Computed values

HSE06 on r2SCAN geometries gives Mn-doped GaN (P63mc, 2.78% of Ga sites substituted, 1.2×10²¹ cm⁻³) (ordered neutral dopants, r2SCAN lattice parameters of the pristine host, site symmetry 3m, spin-orbit coupling neglected) (remark: not checked against measurements) a total moment μ$_{tot}$ per dopant of 4 Bohr magnetons, an atom-resolved magnetic moment M(Mn) of 3.91 Bohr magnetons and a magnetic moment on the nearest neighbors of Mn of -0.20 Bohr magnetons.
TASK on r2SCAN geometries predicts that C-doped cubic BN (F-43m) with 6.25% of the B sites substituted (5.3×10²¹ cm⁻³) (ordered neutral dopants, r2SCAN lattice parameters of the pristine host, site symmetry 3m, spin-orbit coupling neglected) (remark: not checked against measurements) has a total moment μ$_{tot}$ per dopant of 1 Bohr magnetons, an atom-resolved magnetic moment M(C) of 0.48 Bohr magnetons and a magnetic moment on the nearest neighbors of C of 0.09 Bohr magnetons.
LAK on r2SCAN geometries predicts that β-phase Ga$_2$O$_3$ (C2/m) at a doping level of 1.6×10²¹ cm⁻³ (Ta substituting for 4.17% of the Ga atoms) (r2SCAN cell dimensions of the dopant-free crystal, periodic neutral dopants on 6-coordinate sites with O ligands, local point group m, spin-orbit effects excluded) (remark: not checked against measurements) has a total moment μ$_{tot}$ per dopant of 1.02 Bohr magnetons, an atom-resolved magnetic moment M(Ta) of 0.73 Bohr magnetons and a magnetic moment on the nearest neighbors of Ta of 0.01 Bohr magnetons.
r2SCAN gives Nb-doped MgZnO$_2$ (Pmc2₁) with 3.12% of the Mg sites replaced by Nb (6.6×10²⁰ cm⁻³) (periodically doped ordered alloy, neutral impurities, r2SCAN cell parameters from before doping, excluding SOC) (remark: not checked against measurements) a total moment μ$_{tot}$ per dopant of 2.01 Bohr magnetons, an atom-resolved magnetic moment M(Nb) of 1.48 Bohr magnetons and a magnetic moment on the nearest neighbors of Nb of 0.11 Bohr magnetons.
TASK on r2SCAN geometries gives InAlP$_2$ (P-4m2) with a substitutional Sn concentration of 3.4×10²⁰/cm³ (3.12% of Al lattice sites) (periodically doped ordered alloy, neutral impurities, r2SCAN cell parameters from before doping, excluding SOC) (remark: not checked against measurements) a total moment μ$_{tot}$ per dopant of 0.98 Bohr magnetons, an atom-resolved magnetic moment M(Sn) of 0.17 Bohr magnetons and a magnetic moment on the nearest neighbors of Sn of 0.36 Bohr magnetons.
HSE06 on r2SCAN geometries gives carbon-doped InAlP$_2$ (P-4m2) with [C_In] = 1.4×10²¹ cm⁻³ (12.5% of that sublattice) (ordered alloy, periodic neutral dopants, undoped r2SCAN lattice parameters, site sym. m, w/o SOC) (remark: not checked against measurements; another form is close in energy, and other methods may prefer it) a total moment μ$_{tot}$ per dopant of 1 Bohr magnetons, an atom-resolved magnetic moment M(C) of 0.35 Bohr magnetons and a magnetic moment on the nearest neighbors of C of 0.05 Bohr magnetons.
r2SCAN predicts that Zn-substituted 3C-SiC (F-43m) at a doping level of 1.5×10²¹ atoms/cm³ (3.12% of C lattice positions) (neutral dopants in a periodic supercell, undoped r2SCAN lattice parameters, without SOC) (remark: not checked against measurements) has a total moment μ$_{tot}$ per dopant of 2.01 Bohr magnetons, an atom-resolved magnetic moment M(Zn) of 0.39 Bohr magnetons and a magnetic moment on the nearest neighbors of Zn of 0.41 Bohr magnetons.
r2SCAN predicts that SiGe (F-43m) with V replacing 3.12% of the Ge atoms (7.3×10²⁰ cm⁻³) (periodically doped ordered alloy, neutral impurities, r2SCAN cell parameters from before doping, excluding SOC) (remark: not checked against measurements) has a total moment μ$_{tot}$ per dopant of 2.48 Bohr magnetons, an atom-resolved magnetic moment M(V) of 1.98 Bohr magnetons and a magnetic moment on the nearest neighbors of V of -0.10 Bohr magnetons.
r2SCAN predicts that germanium-doped InAlP$_2$ (P-4m2) with [Ge_Al] = 1.4×10²¹ cm⁻³ (12.5% of that sublattice) (periodically doped ordered alloy, neutral impurities, r2SCAN cell parameters from before doping, excluding SOC) (remark: not checked against measurements) has a total moment μ$_{tot}$ per dopant of 0.89 Bohr magnetons, an atom-resolved magnetic moment M(Ge) of 0.15 Bohr magnetons and a magnetic moment on the nearest neighbors of Ge of 0.28 Bohr magnetons.
TASK on r2SCAN geometries predicts that 4H-SiC:Be (P63mc, [Be] = 3.0×10²¹ cm⁻³, 6.25% of C sites) (neutral impurity under periodic boundary conditions, cubic-like (k) site surrounded by 4 Si, site-symmetry group 3m, cell held at the undoped r2SCAN lattice, without spin-orbit coupling) (remark: not checked against measurements; another form is close in energy, and other methods may prefer it) has a total moment μ$_{tot}$ per dopant of 0.28 Bohr magnetons, an atom-resolved magnetic moment M(Be) of 0.07 Bohr magnetons and a magnetic moment on the nearest neighbors of Be of 0.06 Bohr magnetons.
LAK on r2SCAN geometries predicts that CdTe:In (F-43m, N_In = 9.0×10²⁰ cm⁻³, 6.25% of Cd sites) (ordered neutral dopants, r2SCAN+rVV10 lattice parameters of the pristine host, spin-orbit coupling neglected) (remark: not checked against measurements; its carriers are neither clearly free nor bound) has a total moment μ$_{tot}$ per dopant of 0.92 Bohr magnetons, an atom-resolved magnetic moment M(In) of 0.21 Bohr magnetons and a magnetic moment on the nearest neighbors of In of 0.37 Bohr magnetons.
TASK on r2SCAN+rVV10 geometries predicts that Cl-doped 2H-MoS$_2$ (P63/mmc) with 2.08% of S sites substituted (7.7×10²⁰ cm⁻³) (no SOC, bulk layered, periodic neutral dopants at the undoped r2SCAN+rVV10 lattice constants, m site) (remark: not checked against measurements; another form is close in energy, and other methods may prefer it) has a total moment μ$_{tot}$ per dopant of 1 Bohr magnetons, an atom-resolved magnetic moment M(Cl) of 0.07 Bohr magnetons and a magnetic moment on the nearest neighbors of Cl of 0.95 Bohr magnetons.
r2SCAN predicts that AlN (P63mc) with C on 1.39% of the Al sites (6.7×10²⁰ cm⁻³) (periodic array of neutral dopants, at the undoped r2SCAN lattice, site symmetry m, no spin-orbit coupling) (remark: not checked against measurements; another form is close in energy, and other methods may prefer it) has a total moment μ$_{tot}$ per dopant of 1 Bohr magnetons, an atom-resolved magnetic moment M(C) of 0.46 Bohr magnetons and a magnetic moment on the nearest neighbors of C of 0.01 Bohr magnetons.
LAK on r2SCAN geometries predicts that GaP:Ge (F-43m, N_Ge = 7.7×10²⁰ cm⁻³, 3.12% of Ga sites) (neutral dopants in a periodic supercell, undoped r2SCAN lattice parameters, without SOC) (remark: not checked against measurements; its carriers are neither clearly free nor bound) has a total moment μ$_{tot}$ per dopant of 0.50 Bohr magnetons, an atom-resolved magnetic moment M(Ge) of 0.10 Bohr magnetons and a magnetic moment on the nearest neighbors of Ge of 0.13 Bohr magnetons.
r2SCAN+rVV10 predicts that As-doped 2H-MoTe$_2$ (P63/mmc) with 1% of Te sites substituted (2.6×10²⁰ cm⁻³) (bulk van der Waals crystal, ordered neutral dopants, lattice fixed at undoped-host r2SCAN+rVV10 values, 3m site) (remark: not checked against measurements; the moment in the relaxation may come from a coarse k-mesh) has a total moment μ$_{tot}$ per dopant of 0.33 Bohr magnetons.
LAK on r2SCAN geometries predicts that AlAs (F-43m) with C on 3.12% of the Al sites (6.8×10²⁰ cm⁻³) (periodic array of neutral dopants, at the undoped r2SCAN lattice, no spin-orbit coupling) (remark: not checked against measurements) has a total moment μ$_{tot}$ per dopant of 0.93 Bohr magnetons, an atom-resolved magnetic moment M(C) of 0.12 Bohr magnetons and a magnetic moment on the nearest neighbors of C of 0.19 Bohr magnetons.
HSE06 on r2SCAN geometries predicts that Zn-substituted 3C-SiC (F-43m) at a doping level of 3.0×10²¹ atoms/cm³ (6.25% of Si lattice positions) (neutral dopants in a periodic supercell, undoped r2SCAN lattice parameters, without SOC) (remark: not checked against measurements; unreliable, as the coarse k-mesh may polarize the carriers falsely; its carriers are neither clearly free nor bound) has a total moment μ$_{tot}$ per dopant of 2 Bohr magnetons, an atom-resolved magnetic moment M(Zn) of 0.17 Bohr magnetons and a magnetic moment on the nearest neighbors of Zn of 0.72 Bohr magnetons.
r2SCAN predicts that InGaZnO$_4$ in the R3m structure with 11.1% V occupancy of the In positions (dopant density 1.4×10²¹ cm⁻³) (Ga and Zn in separate layers, periodic neutral dopants, undoped r2SCAN lattice, site symmetry m) (remark: not checked against measurements; another form is close in energy, and other methods may prefer it; the relaxation didn't fully converge) has a total moment μ$_{tot}$ per dopant of 2 Bohr magnetons, an average linear lattice expansion if the cell were free to relax of -0.282 %, a relative c-axis expansion expected on cell optimization of -0.097 %, a lattice strain perpendicular to the c axis upon cell relaxation of -0.374 %, a lattice strain Δa/a$_0$ normalised by the number of dopant atoms per unit volume of -2.07 Å3 and a calculated lattice-strain contribution to the doping-induced band gap change of 0.028 eV.
LAK on r2SCAN geometries predicts that InAs:Ti (F-43m, N_Ti = 5.6×10²⁰ cm⁻³, 3.12% of In sites) (neutral dopant array, unrelaxed cell (undoped r2SCAN+rVV10 lattice), site symmetry -42m, SOC off) (remark: not checked against measurements; another form is close in energy, and other methods may prefer it) has a total moment μ$_{tot}$ per dopant of 1 Bohr magnetons, an atom-resolved magnetic moment M(Ti) of 0.85 Bohr magnetons and a magnetic moment on the nearest neighbors of Ti of -0.08 Bohr magnetons.
r2SCAN gives GaAs (F-43m) with Pb on 6.25% of the Ga sites (1.4×10²¹ cm⁻³) (periodic array of neutral dopants, at the undoped r2SCAN lattice, no spin-orbit coupling) (remark: not checked against measurements; its carriers are neither clearly free nor bound) a total moment μ$_{tot}$ per dopant of 0.67 Bohr magnetons, an atom-resolved magnetic moment M(Pb) of 0.09 Bohr magnetons and a magnetic moment on the nearest neighbors of Pb of 0.25 Bohr magnetons.
r2SCAN gives Si (Fd-3m) with Mg on 1.56% of the Si sites (7.7×10²⁰ cm⁻³) (periodic array of neutral dopants, at the undoped r2SCAN lattice, no spin-orbit coupling) (remark: not checked against measurements; its carriers are neither clearly free nor bound) a total moment μ$_{tot}$ per dopant of 1.84 Bohr magnetons, an atom-resolved magnetic moment M(Mg) of 0.05 Bohr magnetons and a magnetic moment on the nearest neighbors of Mg of 0.36 Bohr magnetons.
TASK on r2SCAN geometries predicts that Nb-doped MgZnO$_2$ (Pmc2₁) with 3.12% of the Zn sites replaced by Nb (6.6×10²⁰ cm⁻³) (periodically doped ordered alloy, neutral impurities, r2SCAN cell parameters from before doping, excluding SOC) (remark: not checked against measurements) has a total moment μ$_{tot}$ per dopant of 2.02 Bohr magnetons, an atom-resolved magnetic moment M(Nb) of 1.58 Bohr magnetons and a magnetic moment on the nearest neighbors of Nb of 0.01 Bohr magnetons.